Crystal; Symmetry; Functional; Average S-site bond length (2 nearest neighbors) [Å]
CaH₄S₂Br₂; C2/m; HSE06; 1.345